According to r²SCAN, harmonic, CsRb2SiF7 (P4/mbm, #127) has a mean force constant of Rb (r2SCAN) of 38 N/m.